amorphous InGaZnO4 of low density (5.24 g/cm³), O atom (bonded to 2 In and 1 Zn; 2.88 Å from the defect) at interstitial H (charge -1; as H on metal; nearest metals In at 1.8 Å, In at 2.9 Å, Zn at 3.3 Å, In at 3.4 Å and Zn at 3.5 Å); DFT-r2SCAN (remark: not checked against measurements; a learned potential made the glass; usually not the lowest form at this charge; without the cell's charged background, about 0.2 eV higher per unit of positive charge; with the core hole its sign may differ); initial-state ΔBE(O 1s) vs. the O mean in the defect-free film: -0.39 eV; initial-state ΔBE(O 1s) vs. the same atom without the defect: -0.57 eV